DFT results

[r²SCAN] Lu4S3O4 (space group Amm2): electron effective mass = 0.34 electron masses
[r²SCAN] Al4CdSbAsP2Se (space group Pm): volume = 24 Å³ per atom
[r²SCAN+SOC] Pt3Cu2Al3 (space group P4mm), neutral H interstitial, 32-atom cell, from the pure elements (remark: doubtful: it includes the strain energy of another functional's geometry): formation energy = 0.6 eV
[r²SCAN] L12 PtFe3 (space group Pm-3m), point defect Sn_Pt, 1 in 8 (remark: doubtful: it includes the strain energy of another functional's geometry): substitution energy = 1.5 eV
[optB88-vdW] Ag2SeO3 (space group P21/c), P substituting for O (site 3 of 3), 4.17% P: net spin moment of the cell = 0.956 μB, largest spin moment on one atom = 0.108 μB
[PBEsol] diplatinum silicide (Pt2Si) (space group P31m), point defect Fe_Si (9-fold site), 1 in 9: lattice constant a = 6.542 Å, lattice constant c = 3.505 Å, mean distance from the doped site to its 9 nearest neighbours = 2.551 Å, change in volume per atom = 0.452 %
[PET-MAD-S 1.6+D3(BJ) (machine-learned potential)] PtSn2S5Se (space group Cm), 2D slab, 1 layer: formation energy = -0.5 eV per atom
[PBEsol+DMFT] C15 Co2Ti, point defect As_Co, 1 in 16: largest lasting moment of a d shell in the paramagnet = 0.264 μB, largest instantaneous moment of a d shell = 1.637 μB
[r²SCAN+D3(BJ)-ATM] MgBeSe2 (space group Cm), (010) surface, 7.7 Å film: surface energy = 0.6 J/m²
[r²SCAN+D4] CdHgZn3Te5 (space group R3m): volume = 31 Å³ per atom
[HISS] SnPbS2 (10-10) surface (space group P-3m1), 11.9 Å film: electron affinity = 3.8 eV
[r²SCAN+rVV10] Al3Sc9N2 (space group P-3m1), point defect V_Sc (q = 0) (13-fold site), 28-atom cell: density of states within about 0.4 eV of the Fermi level = 0.674 states/eV per atom
[r²SCAN+D3(BJ)] Ge (space group P-3m1), Mo substituting for Ge, 1 in 36: substitution energy = 2.6 eV
[r²SCAN+D3(BJ)] InTiY2N (space group P4/mmm), vanadium incorporated on the Ti sublattice, 16.7% V: density of states within about 0.4 eV of the Fermi level = 0.411 states/eV per atom, spin polarisation near the Fermi level = 9.46 %, net spin moment of the cell = 11.42 μB, largest spin moment on one atom = 2.062 μB
[PBEsol] KMgH9C2O10 (space group P-1), point defect V_O (q = 0) (site 4 of 5), 46-atom cell, from the pure elements: formation energy = 4.7 eV
[DD-r²SCANH] Sr3Ga3N5 (space group P-1), P substituting for N (site 2 of 5), 1 in 20: theoretical widest gap near the Fermi level = 2.917 eV, theoretical gap between filled and empty levels = 2.917 eV